Calculated properties

GdNi3 (space group #166) by r2SCAN meta-GGA → interband part of Im ε(ω) at a photon energy of 0.5 eV 77, interband part of Im ε(ω) at a photon energy of 0.75 eV 59, interband part of Im ε(ω) at a photon energy of 1 eV 49, interband part of Im ε(ω) at a photon energy of 1.25 eV 38, interband part of Im ε(ω) at a photon energy of 1.5 eV 34, interband part of Im ε(ω) at a photon energy of 2 eV 25
CaYGa (space group #194) by r2SCAN meta-GGA → interband part of Im ε(ω) at a photon energy of 0.5 eV 18, interband part of Im ε(ω) at a photon energy of 0.75 eV 23, interband part of Im ε(ω) at a photon energy of 1 eV 27, interband part of Im ε(ω) at a photon energy of 1.25 eV 27, interband part of Im ε(ω) at a photon energy of 1.5 eV 39, interband part of Im ε(ω) at a photon energy of 2 eV 20
MgZn14Ga (space group #38) by r2SCAN meta-GGA → interband part of Im ε(ω) at a photon energy of 0.5 eV 82, interband part of Im ε(ω) at a photon energy of 0.75 eV 43, interband part of Im ε(ω) at a photon energy of 1 eV 50, interband part of Im ε(ω) at a photon energy of 1.25 eV 52, interband part of Im ε(ω) at a photon energy of 1.5 eV 62, interband part of Im ε(ω) at a photon energy of 2 eV 44
Fe2NiCu (space group #99) by r2SCAN meta-GGA → interband part of Im ε(ω) at a photon energy of 3 eV 14, interband part of Im ε(ω) at a photon energy of 5 eV 5.8
InGa2Sn2 (space group P4/mbm) by r2SCAN meta-GGA → interband part of Im ε(ω) at a photon energy of 3 eV 7.8, interband part of Im ε(ω) at a photon energy of 5 eV 1.7
La2Rh3AgSb4 (space group #115) by r2SCAN meta-GGA → interband part of Im ε(ω) at a photon energy of 3 eV 11, interband part of Im ε(ω) at a photon energy of 5 eV 7.8
YPd3Pt2 (space group #166) by r2SCAN meta-GGA → interband part of Im ε(ω) at a photon energy of 3 eV 15, interband part of Im ε(ω) at a photon energy of 5 eV 8.3
Zr2RuB6 (space group #55) by r2SCAN meta-GGA → interband part of Im ε(ω) at a photon energy of 0.5 eV 79, interband part of Im ε(ω) at a photon energy of 0.75 eV 54, interband part of Im ε(ω) at a photon energy of 1 eV 46, interband part of Im ε(ω) at a photon energy of 1.25 eV 26, interband part of Im ε(ω) at a photon energy of 1.5 eV 21, interband part of Im ε(ω) at a photon energy of 2 eV 17
RhZn2 (space group I41/amd) by r2SCAN meta-GGA → interband part of Im ε(ω) at a photon energy of 0.5 eV 72, interband part of Im ε(ω) at a photon energy of 0.75 eV 35, interband part of Im ε(ω) at a photon energy of 1 eV 22, interband part of Im ε(ω) at a photon energy of 1.25 eV 18, interband part of Im ε(ω) at a photon energy of 1.5 eV 21, interband part of Im ε(ω) at a photon energy of 2 eV 13
D022 VNi3 (space group I4/mmm) by r2SCAN meta-GGA → interband part of Im ε(ω) at a photon energy of 0.5 eV 25, interband part of Im ε(ω) at a photon energy of 0.75 eV 35, interband part of Im ε(ω) at a photon energy of 1 eV 42, interband part of Im ε(ω) at a photon energy of 1.25 eV 36, interband part of Im ε(ω) at a photon energy of 1.5 eV 49, interband part of Im ε(ω) at a photon energy of 2 eV 65
BaMgIn2Al (space group #119) by r2SCAN meta-GGA → interband part of Im ε(ω) at a photon energy of 3 eV 15, interband part of Im ε(ω) at a photon energy of 5 eV 3.9
ordered FeRh2Ga0.5Al0.5 (space group #123) by r2SCAN meta-GGA → interband part of Im ε(ω) at a photon energy of 3 eV 22, interband part of Im ε(ω) at a photon energy of 5 eV 6.1